Calculated properties

Ti3Nb3Ge2Si [P-62m] was studied in rSCAN, where its DOS near E<sub>F</sub> (about ±0.2 eV) equals 0.748 states/eV per atom.
Within optB86b-vdW, orthorhombic LiAg<sub>4</sub> [Immm] is found to have a DOS near E<sub>F</sub> (about ±0.2 eV) of 0.265 states/eV per atom.
orthorhombic SnGeCSi<sub>5</sub> [P222] (ε_[001] = -1.5%, uniaxial) was studied in r2SCAN, where its DOS near E<sub>F</sub> (about ±0.2 eV) equals 0.093 states/eV per atom, its energy relative to the unstrained structure equals 1.699 meV atom⁻¹ and its σ (uniaxial, tension positive) equals -1.875 GPa.
Within PBEsol, tetragonal La<sub>2</sub>Co<sub>4</sub>GeSb<sub>3</sub> [P-4m2] is found to have a DOS near E<sub>F</sub> (about ±0.2 eV) of 0.702 states/eV per atom, an electron spin polarization in an energy window around E<sub>F</sub> of 2.43 %, a Voigt–Reuss–Hill shear modulus of 50.62 GPa, a modulus of elasticity (Hill average) of 133.5 GPa, an elastic modulus C<sub>11</sub> of 198.0 GPa and an elastic modulus C<sub>12</sub> of 68.77 GPa.
L12 PdCu<sub>3</sub> was studied in WC (remark: doubtful: the k-mesh, or the interpolation on it, may be too coarse), where its DOS near E<sub>F</sub> (about ±0.2 eV) equals 0.374 states/eV per atom and its average Fermi velocity equals 7.006 10⁵ m/s.
Mo2Ga2C [P63/mmc] (+0.8% uniaxial strain along [0001]) was studied in r2SCAN, where its DOS near E<sub>F</sub> (about ±0.2 eV) equals 0.385 states/eV per atom, its energy relative to the unstrained structure equals 1.008 meV atom⁻¹ and its σ (uniaxial, tension positive) equals 2.312 GPa.
Within TASK, monoclinic LiScTaCoCu<sub>2</sub>Al<sub>3</sub> [Pm] (+1.6% isotropic strain within the (001) plane) is found to have a DOS near E<sub>F</sub> (about ±0.2 eV) of 0.599 states/eV per atom.
CrSi [P21/c] was studied in MGGAC, where its DOS near E<sub>F</sub> (about ±0.2 eV) equals 0.585 states/eV per atom.
orthorhombic NbNi [Pmma] (ε_[001] = +2.4%, uniaxial) was studied in TM, where its DOS near E<sub>F</sub> (about ±0.2 eV) equals 1.064 states/eV per atom and its average Fermi velocity equals 2.975 10⁵ m/s.
Pt3CuAl4 [Pmmm] was studied in AM05, where its DOS near E<sub>F</sub> (about ±0.2 eV) equals 0.252 states/eV per atom.
WPdNi2Ge2 [P4mm] (+2.25% shear strain between [110] and [001]) was studied in PBEsol, where its DOS near E<sub>F</sub> (about ±0.2 eV) equals 0.771 states/eV per atom, its energy relative to the unstrained structure equals 1.088 meV atom⁻¹ and its shear stress equals 1.158 GPa.
Within AM05, tetragonal MgCuSTe [P4/mmm] (at 1.5 gigapascals) is found to have a DOS near E<sub>F</sub> (about ±0.2 eV) of 0.406 states/eV per atom and an average Fermi velocity of 5.429 10⁵ m/s.
monoclinic Au<sub>2</sub>InBi<sub>2</sub> [P2<sub>1</sub>/m] was studied in TM (remark: doubtful), where its DOS near E<sub>F</sub> (about ±0.2 eV) equals 0.367 states/eV per atom.
Pd2Sn3 [P63/mmc] (-4.5% biaxial strain in the (10-10) plane, other dimensions held) was studied in r2SCAN, where its DOS near E<sub>F</sub> (about ±0.2 eV) equals 0.262 states/eV per atom, its energy relative to the unstrained structure equals 68.83 meV atom⁻¹ and its mean in-plane normal stress in the tension-positive convention equals -12.72 GPa.
Within PBEsol, Co2Ni3 [I4/mmm] (remark: doubtful) is found to have a DOS near E<sub>F</sub> (about ±0.2 eV) of 1.021 states/eV per atom and a largest single-site spin moment (m<sub>max</sub>) of 1.660 μ_B.
tetragonal Co<sub>4</sub>Al<sub>3</sub>Si [P4/mmm] was studied in PBEsol+SOC, where its DOS near E<sub>F</sub> (about ±0.2 eV) equals 0.519 states/eV per atom, its largest single-site spin moment (m<sub>max</sub>) equals 0.444 μ_B and its largest absolute orbital contribution to an atom's magnetic moment equals 0.013 μ_B.
Within OFR2, tetragonal Nb<sub>3</sub>Mo<sub>2</sub>Ru<sub>5</sub> [P4/mmm] is found to have a DOS near E<sub>F</sub> (about ±0.2 eV) of 1.113 states/eV per atom.
cubic BaCaSnBiO<sub>6</sub> [F-43m] was studied in LDA, where its DOS near E<sub>F</sub> (about ±0.2 eV) equals 0.107 states/eV per atom.
hexagonal Pd<sub>2</sub>Au<sub>3</sub>AgIn<sub>3</sub> [P-62m] was studied in MVS (remark: doubtful), where its DOS near E<sub>F</sub> (about ±0.2 eV) equals 0.299 states/eV per atom.
trigonal Ni<sub>2</sub>CoCuIn<sub>2</sub> [P3m1] (-1.5% isotropic strain within the (0001) plane) was studied in TM, where its DOS near E<sub>F</sub> (about ±0.2 eV) equals 0.549 states/eV per atom, its electron spin polarization in an energy window around E<sub>F</sub> equals -16.81 % and its largest single-site spin moment (m<sub>max</sub>) equals 1.055 μ_B.
Within HSE06, monoclinic Zr<sub>2</sub>FeSi<sub>2</sub> [C2/m] (ε_[001] = -0.5%, uniaxial) is found to have a DOS near E<sub>F</sub> (about ±0.2 eV) of 0.282 states/eV per atom, an energy relative to the unstrained structure of 0.289 meV atom⁻¹ and a σ (uniaxial, tension positive) of -1.319 GPa.
Zr2CuAsP [P3m1] (at 7.5 GPa) was studied in PBEsol, where its DOS near E<sub>F</sub> (about ±0.2 eV) equals 0.487 states/eV per atom.
PbZnSe2 [P4/mmm] was studied in r2SCAN, where its DOS near E<sub>F</sub> (about ±0.2 eV) equals 0.297 states/eV per atom.
Within TASK, rhombohedral molybdenum diselenide [R-3m] (same cell size and shape as SnSe<sub>2</sub>) is found to have a DOS near E<sub>F</sub> (about ±0.2 eV) of 0.710 states/eV per atom, an electron spin polarization in an energy window around E<sub>F</sub> of 98.73 % and a largest single-site spin moment (m<sub>max</sub>) of 2.350 μ_B.
orthorhombic ZrTa<sub>3</sub>Ge<sub>2</sub> [Fmm2] was studied in PBEsol, where its DOS near E<sub>F</sub> (about ±0.2 eV) equals 0.569 states/eV per atom.
Within GAM, tetragonal Pb<sub>2</sub>HgSeTe<sub>2</sub> [I4/mmm] is found to have a DOS near E<sub>F</sub> (about ±0.2 eV) of 0.282 states/eV per atom.
Within PBEsol, trigonal Pd<sub>2</sub>In<sub>3</sub> [P-3m1] (-3% isotropic strain within the (10-10) plane) is found to have a DOS near E<sub>F</sub> (about ±0.2 eV) of 0.284 states/eV per atom and a mean in-plane normal stress in the tension-positive convention of -5.699 GPa.
Within PBEsol, hexagonal InTa<sub>3</sub>Bi<sub>5</sub> [P6/mmm] (-2% isotropic strain within the (10-10) plane) is found to have a DOS near E<sub>F</sub> (about ±0.2 eV) of 0.542 states/eV per atom, an energy relative to the unstrained structure of 7.726 meV atom⁻¹ and a mean in-plane normal stress in the tension-positive convention of -2.279 GPa.
orthorhombic BaInSn<sub>4</sub> [Immm] was studied in r2SCAN+SOC, where its DOS near E<sub>F</sub> (about ±0.2 eV) equals 0.355 states/eV per atom.
tetragonal Cu<sub>2</sub>AuSn [P4/mmm] was studied in LAK, where its DOS near E<sub>F</sub> (about ±0.2 eV) equals 0.277 states/eV per atom.
tetragonal Nb<sub>5</sub>Se<sub>4</sub> [I4/m] (ε_[100] = +0.75%, uniaxial) was studied in GFN1-xTB (tight binding), where its DOS near E<sub>F</sub> (about ±0.2 eV) equals 1.506 states/eV per atom.
cubic NbVBr<sub>6</sub> [Fm-3m] was studied in SCAN, where its DOS near E<sub>F</sub> (about ±0.2 eV) equals 0.551 states/eV per atom, its electron spin polarization in an energy window around E<sub>F</sub> equals -99.88 % and its largest single-site spin moment (m<sub>max</sub>) equals 2.492 μ_B.